First-principles data

Mn2FePt9 [P-3m1]
functional: DFT (r2SCAN)
transverse acoustic velocity v_T in polycrystalline form: 2.294 km s⁻¹
Debye temperature from elastic constants: 311.2 K

Cd1 S4 Te2 Zn5 [No. 8]
functional: MACE-MPA-0 (machine-learned potential)
transverse acoustic velocity v_T in polycrystalline form: 2.193 km s⁻¹
Debye temperature from elastic constants: 253.6 K

CGe2Si2 [Imm2]
functional: DFT (PBEsol)
transverse acoustic velocity v_T in polycrystalline form: 3.926 km s⁻¹
Debye temperature from elastic constants: 507.3 K

Nb5 W1 [No. 12]
functional: DFT (PBEsol)
transverse acoustic velocity v_T in polycrystalline form: 1.809 km s⁻¹
Debye temperature from elastic constants: 237.1 K

Cd1 Li2 Se3 Sn1 Te1 [No. 8]
functional: MACE-MPA-0 (machine-learned potential)
transverse acoustic velocity v_T in polycrystalline form: 1.687 km s⁻¹
Debye temperature from elastic constants: 183.4 K

Pt1 V1 [No. 123]
functional: DFT (r2SCAN)
transverse acoustic velocity v_T in polycrystalline form: 3.198 km s⁻¹
Debye temperature from elastic constants: 439.0 K

Bi1 Lu1 O4 [No. 13]
functional: hybrid DFT (HSE06)
remark: doubtful
transverse acoustic velocity v_T in polycrystalline form: 1.702 km s⁻¹
Debye temperature from elastic constants: 247.0 K

ordered NbNiSi₀.₂₅Ge₀.₇₅ [No. 107]
functional: MACE-MPA-0 (machine-learned potential)
transverse acoustic velocity v_T in polycrystalline form: 3.034 km s⁻¹
Debye temperature from elastic constants: 415.8 K

ordered Mg₀.₂₅Cd₀.₇₅Se₀.₅Te₀.₅ [No. 38]
functional: DFT (PBEsol)
transverse acoustic velocity v_T in polycrystalline form: 1.638 km s⁻¹
Debye temperature from elastic constants: 175.3 K

Al1 Mo3 V6 Zn2 [No. 71]
functional: MACE-MPA-0 (machine-learned potential)
transverse acoustic velocity v_T in polycrystalline form: 2.875 km s⁻¹
Debye temperature from elastic constants: 399.3 K

AlBNAs [Pmm2]
functional: hybrid DFT (HSE06)
transverse acoustic velocity v_T in polycrystalline form: 3.963 km s⁻¹
Debye temperature from elastic constants: 574.0 K

NaInSeTe [I212121]
functional: DFT (PBEsol)
transverse acoustic velocity v_T in polycrystalline form: 1.149 km s⁻¹
Debye temperature from elastic constants: 120.0 K

SrMnAs [P4/nmm]
functional: rVV10
remark: not the ground state
transverse acoustic velocity v_T in polycrystalline form: 2.207 km s⁻¹
Debye temperature from elastic constants: 252.7 K

Ga1 Li3 O8 P2 [No. 12]
functional: DFT (PBEsol)
transverse acoustic velocity v_T in polycrystalline form: 3.986 km s⁻¹
Debye temperature from elastic constants: 624.3 K

Hf1 O8 Si1 Sn2 [No. 35]
functional: DFT (PBEsol)
transverse acoustic velocity v_T in polycrystalline form: 3.940 km s⁻¹
Debye temperature from elastic constants: 586.7 K

Sc3CoIn2 [P4/mmm]
functional: hybrid DFT (HSE06)
transverse acoustic velocity v_T in polycrystalline form: 2.963 km s⁻¹
Debye temperature from elastic constants: 357.6 K